Computed values

Calculations on the reaction MoOCl4 → MoOCl3* + Cl* (opening one of the surface's Si-Ge bonds) on Si0.5Ge0.5(100)(2×1) at 1 ML H coverage (one H on each dimer atom) (10 Pa gas pressure, 1.22 nm² cell) with transition-state theory on r2SCAN+rVV10 (remark: this method missed its lab check on sticking probabilities; a lower path may exist; a spin crossing wasn't calculated; a structure isn't fully relaxed; an electron probably moves on adsorption; its electronic state is in doubt; one random arrangement of the alloy; other bonds change too; with estimated vibrations) yield a log10 of the prefactor of the reaction from the adsorbed state in s⁻¹ (250 °C) of 12.2 and a log10 of the rate constant of the reaction from the adsorbed state in s⁻¹ (250 °C) of 3.4. With r2SCAN+rVV10, we obtain for MoO2Cl2 adsorbed on a full inhibitor layer of bis(dimethylamino)dimethylsilane (bound by SiMe2(NMe2)2 + H* → SiC4H12N* + C2H7N; 2.0 per nm²), less one molecule per cell, on amorphous MoO3 surface bearing 4.1 OH groups per square nanometer, a model of the native oxide on Mo metal (A = 1.46 nm² per cell) (remark: one patch of a glass that a learned potential made) a shortest distance from the molecule's Mo to the surface's O of 2.57 Å, a height of the precursor's Mo above the undisturbed layer's top heavy atom of -2.1 Å and a net Bader charge of the adsorbed molecule of -0.01 e. With transition-state theory on optB88-vdW//r2SCAN+rVV10 (no better than guessing on published processes), we obtain for the initial uptake of (cyclopentadienyl)trimethoxohafnium with no inhibitor on clean Cu(111) vs. amorphous Ta2O5 with 4.7 OH/nm² (precursor supplied at 10 Pa) (remark: r2SCAN+rVV10 missed its lab check on sticking probabilities; first steps on ideal surfaces, not a film's selectivity; one patch of a glass that a learned potential made; the slab has a lower form; this approach missed its lab check on selectivity) a log10 of the uptake rate on Cu(111) over that on Ta2O5 (250 °C) of -6.0. Calculations on the reaction [C6H6N]* + MoO2Cl2 → Cl* + [C6H6N]MoO2Cl at a full inhibitor layer of aniline (bound by aniline + OH* → C6H6N* + H2O; 3.3 per nm²), less one molecule per cell, on hydroxylated (0001) surface of hexagonal La2O3 with 10.0 OH groups per nm² (10 Pa gas pressure, 1.20 nm² cell) with transition-state theory on rev-vdW-DF2//r2SCAN+rVV10 (remark: not checked against measurements; from a constrained structure, not a true saddle; the products lie above the transition state; the slab has a lower form; the surface has many forms, and lower ones may exist; with estimated vibrations) yield a log10 of the net rate per site in s⁻¹, ignoring competing reactions (250 °C) of 4.2, a log10 of the net rate per site in s⁻¹, ignoring competing reactions (400 °C) of 4.2 and a log10 of the net rate per site in s⁻¹, ignoring competing reactions (550 °C) of 4.0. With transition-state theory on ωB97M-V//r2SCAN+rVV10, we obtain for the reaction MoO2Br* + H2 → MoHO2* + HBr on amorphous Al2O3 with 7.2 OH/nm², functionalized by O-H* + MoO2Br2 → O-MoO2Br* + HBr (10 Pa gas pressure, 1.11 nm² cell) (remark: not checked against measurements; one patch of a glass that a learned potential made; the slab has a lower form) a log10 of the net rate per site in s⁻¹, ignoring competing reactions (150 °C) of -18.0, a log10 of the net rate per site in s⁻¹, ignoring competing reactions (250 °C) of -14.1, a log10 of the net rate per site in s⁻¹, ignoring competing reactions (350 °C) of -11.4 and a log10 of the net rate per site in s⁻¹, ignoring competing reactions (450 °C) of -9.5. With transition-state theory on HSE06-D3(BJ)//r2SCAN+rVV10, we obtain for the reaction MoO2Cl2 → MoO2Cl* + Cl* at a full inhibitor layer of (dimethylamino)trimethylsilane (bound by SiMe3(NMe2) + F* → C2H6N* + SiC3H9F; 2.5 per nm²), less one molecule per cell, on F-terminated amorphous HfO2 (6.7 F nm⁻²) (10 Pa gas pressure, 1.19 nm² cell) (remark: not checked against measurements; one patch of a glass that a learned potential made; the slab has a lower form; with estimated vibrations) a log10 of the rate constant of the reaction from the adsorbed state in s⁻¹ (400 °C) of 6.0. Calculations on the reaction C8H20NSi* → CH2* + C7H18NSi* at a full inhibitor layer of butyl(dimethylamino)dimethylsilane (bound by SiMe2(nBu)(NMe2) → SiC8H20N* + ½ H2; 1.9 per nm²) on Ru (0001), bare (A = 1.57 nm² per cell) with RPBE//r2SCAN+rVV10 (remark: r2SCAN+rVV10 missed its lab check on layers' densities and losses; the products may lie far above their lowest places) yield a reaction energy (to the adsorbed products) of 0.30 eV. Calculations on MoCl5 adsorbed on a full inhibitor layer of bis(dimethylamino)dimethylsilane (bound by SiMe2(NMe2)2 → SiC4H12N* + C2H6N*; 1.3 per nm²), less one molecule per cell, on clean (001) surface of C54-TiSi2 (A = 1.57 nm² per cell) with rev-vdW-DF2//r2SCAN+rVV10 (remark: not checked against measurements; its electronic state is in doubt; the slab has a lower form) yield a molecular adsorption energy (negative if bound) of -7.31 eV.